DFT results

DD-PBE0 on HSE06 geometries predicts that the V_O-N_O associate in MgO (charge +2, spin 1/2, about C2 symmetry, nucleus: Mg with 5 O at 2.08 to 2.13 Å and 1 N at 2.22 Å, 2.22 Å from the atom with the most spin, mean of 2 alike) (remark: the isotropic part lacks core polarization) has an isotropic HFCC of magnesium-25 of 2.61 MHz and an anisotropic ²⁵Mg hyperfine coupling constant b (A∥ = a + 2b) of -0.18 MHz.